Task: estimate the LDA result for CsGaF4 in I-4m2.
Answer: elastic constant C13 28.72 GPa, elastic constant C33 42.70 GPa, elastic constant C44 21.47 GPa, Poisson's ratio (Hill average) 0.353, longitudinal speed of sound in a polycrystal 3.305 km/s and transverse speed of sound in a polycrystal 1.575 km/s

Task: estimate the GFN1-xTB (tight binding) result for GeSi9 in I-4m2.
Answer: elastic constant C13 61.35 GPa, elastic constant C33 125.8 GPa and elastic constant C44 55.60 GPa

Task: estimate the PBEsol result for GaBN2 in P3m1.
Answer: elastic constant C13 108.3 GPa, elastic constant C33 688.4 GPa, elastic constant C44 127.3 GPa, Poisson's ratio (Hill average) 0.263, Vickers hardness (empirical estimate) 20.90 GPa and longitudinal speed of sound in a polycrystal 9.038 km/s

Task: estimate the rVV10 result for SbVS4 in P-6m2 (in the SbNbS4 lattice).
Answer: elastic constant C13 16.10 GPa, elastic constant C33 29.77 GPa, elastic constant C44 2.73 GPa and largest spin moment on one atom 0.982 μB

Task: estimate the PBE result for MgHgS2 in P-4m2.
Answer: elastic constant C13 45.58 GPa, elastic constant C33 61.61 GPa and elastic constant C44 25.26 GPa

Q: What does PBE+D3(BJ) give for V2SSe3 in P-3m1?
A: The elastic constant C13 is 17.68 GPa, the elastic constant C33 is 50.93 GPa, the elastic constant C44 is 12.31 GPa, the largest spin moment on one atom is 0.764 μB and the Poisson's ratio (Hill average) is 0.262.

Q: What does PBEsol give for CsKZnSe2 in P-4m2?
A: The elastic constant C13 is 20.58 GPa, the elastic constant C33 is 52.09 GPa, the elastic constant C44 is 7.52 GPa and the Poisson's ratio (Hill average) is 0.396.

Task: estimate the PBE+D3(BJ) result for In4Se3S in P3m1.
Answer: elastic constant C13 14.51 GPa, elastic constant C33 36.79 GPa and elastic constant C44 11.14 GPa

Q: What does PBEsol give for LiAlTe2 in I-42d?
A: The elastic constant C13 is 26.34 GPa, the elastic constant C33 is 40.73 GPa, the elastic constant C44 is 18.74 GPa, the Poisson's ratio (Hill average) is 0.317, the longitudinal speed of sound in a polycrystal is 3.377 km/s and the transverse speed of sound in a polycrystal is 1.750 km/s.

Q: What does PBEsol give for MoSn2 in I4/mmm?
A: The elastic constant C13 is 86.23 GPa, the elastic constant C33 is 233.1 GPa, the elastic constant C44 is 115.7 GPa, the Poisson's ratio (Hill average) is 0.215, the longitudinal speed of sound in a polycrystal is 5.259 km/s and the transverse speed of sound in a polycrystal is 3.168 km/s.

Q: What does PBEsol give for Mg3CdZn2S6 in P3m1?
A: The elastic constant C13 is 43.79 GPa, the elastic constant C33 is 110.0 GPa, the elastic constant C44 is 17.12 GPa, the Poisson's ratio (Hill average) is 0.353, the longitudinal speed of sound in a polycrystal is 5.338 km/s and the transverse speed of sound in a polycrystal is 2.543 km/s.

Q: What does PBEsol give for InBSb2 in P3m1?
A: The elastic constant C13 is 45.19 GPa, the elastic constant C33 is 133.8 GPa, the elastic constant C44 is 21.40 GPa, the Poisson's ratio (Hill average) is 0.332, the Vickers hardness (empirical estimate) is 3.255 GPa and the longitudinal speed of sound in a polycrystal is 3.764 km/s.

Task: estimate the PBE result for CdPdO2 in P4/mmm.
Answer: elastic constant C13 64.52 GPa, elastic constant C33 126.6 GPa, elastic constant C44 7.33 GPa and Poisson's ratio (Hill average) 0.403

Q: What does PBE give for YSc3InN5 in R3m?
A: The elastic constant C13 is 86.30 GPa, the elastic constant C33 is 364.2 GPa, the elastic constant C44 is 102.3 GPa, the Poisson's ratio (Hill average) is 0.232, the longitudinal speed of sound in a polycrystal is 7.870 km/s and the transverse speed of sound in a polycrystal is 4.647 km/s.

Q: What does vdW-DF2 give for HgPbSe2 in P4/mmm?
A: The elastic constant C13 is 20.32 GPa, the elastic constant C33 is 75.36 GPa, the elastic constant C44 is 11.55 GPa, the Poisson's ratio (Hill average) is 0.309, the longitudinal speed of sound in a polycrystal is 2.830 km/s and the transverse speed of sound in a polycrystal is 1.487 km/s.

Task: estimate the LDA result for Sc2Ge2S5 in P-3m1.
Answer: elastic constant C13 25.97 GPa, elastic constant C33 75.93 GPa and elastic constant C44 19.38 GPa